[mBJ] MgScGaO4 (R3m), biaxial ε_∥ = -1.5%, (0001) plane: CBM effective mass = 0.56 m_e